{"compound": "gas-phase ion-pair formation e⁻ + Ru(chd)(CO) → Ru(CO)⁻ + chd⁺ + e⁻", "system": "chd: 1,3-cyclohexadiene", "method": "PBE0-D3(BJ)//ωB97X-D3(BJ)", "remark": "not checked against measurements", "thermochemical onset at 0 K [eV]": 9.36}